DFT results

| Compound | Symmetry | Case | Method | Effective polar optical phonon energy [meV] | Longitudinal modulus used as AMSET input [GPa] |
|---|---|---|---|---|---|
| BaCaSi | Pnma | temperature: 300, carriers: electrons, doping: 19 | r2SCAN meta-GGA | 25 | 60 |